First-principles data

Q: What does rev-vdW-DF2 give for Sb<sub>2</sub>Sc<sub>2</sub>Se<sub>3</sub>Te<sub>3</sub> (R3m) (-1% (0001) biaxial strain)?
A: The energy difference ΔE with respect to the unstrained lattice is 1.692 meV per atom and the average in-plane normal stress (+ tensile, − compressive) is -0.930 GPa.

Task: estimate the DFT-r2SCAN result for HfMgTi<sub>2</sub>Sb<sub>2</sub> (I4mm).
Answer: enthalpy of formation -0.5 eV per atom